Q: What does r²SCAN give for diffusion of interstitial carbon in hexagonal Si3Ti5 (P63/mcm, #193) (highest TS for [001] diffusion, C–Ti coordination number 3)?
A: The lower C vibrational frequency ħω normal to the jump path in a rigid host lattice is 74 meV and the upper local-mode energy ħω_⊥ of carbon transverse to the path (frozen host) is 74 meV.

Q: What does r²SCAN give for diffusion of interstitial carbon in trigonal NNb2 (P-31m, #162) (ground state C on a N site with the N kicked out, highest saddle point for in-plane migration in (001), C coordinated by 6 Nb)?
A: The lower C vibrational frequency ħω normal to the jump path in a rigid host lattice is 47 meV and the upper local-mode energy ħω_⊥ of carbon transverse to the path (frozen host) is 117 meV.

Q: What does r²SCAN give for an interstitial carbon atom in hexagonal Zr (P63/mmc, #194) (most stable position, C coordination: 6 Zr)?
A: The energy quantum of the softest of the three localised carbon vibrations with the host held fixed is 65 meV, the C vibrational energy ħω (middle of three modes, frozen host lattice) is 66 meV and the ħω_max of the three C modes (fixed host) is 66 meV.